DFT results

Calculations on Ni adatom on a freestanding 1T-phase HfSe2 monolayer with r²SCAN+rVV10 (remark: not checked against measurements) yield a binding energy of the free neutral atom to the sheet (positive if bound) of 4.01 eV.

With HSE, we obtain for a single O atom adsorbed on a suspended 2H-WSe2 monolayer (remark: the same atoms are lower as another defect; not checked against measurements) a binding energy of the free neutral atom to the sheet (positive if bound) of 2.05 eV.

Calculations on interstitial Cu inside the layer in free-standing monolayer InSe with HSE (remark: depends on the cell's size; the same atoms are lower as another defect; not checked against measurements) yield a binding energy of the free neutral atom to the sheet (positive if bound) of 1.39 eV.

Calculations on freestanding monolayer β-antimonene with one adsorbed F atom with HSE (remark: not checked against measurements) yield a binding energy of the free neutral atom to the sheet (positive if bound) of 2.77 eV.

With rev-vdW-DF2, we obtain for interstitial W inside the layer in free-standing monolayer WS2 (2H) under 2% biaxial compression (remark: the same atoms are lower as another defect; not checked against measurements) a binding energy of the free neutral atom to the sheet (positive if bound) of 2.64 eV.

Calculations on S adatom on a freestanding 1T-phase PtS2 monolayer with rev-vdW-DF2 (remark: depends on the cell's size; not checked against measurements) yield a binding energy of the free neutral atom to the sheet (positive if bound) of 2.59 eV.

Calculations on an adatom of Li on free-standing monolayer 1T-PtSe2 with HSE (remark: not checked against measurements) yield a binding energy of the free neutral atom to the sheet (positive if bound) of 1.99 eV.

Calculations on antimony ad-atom on a free-standing GaS sheet one layer thick with r²SCAN+rVV10 (remark: not checked against measurements) yield a binding energy of the free neutral atom to the sheet (positive if bound) of 0.18 eV.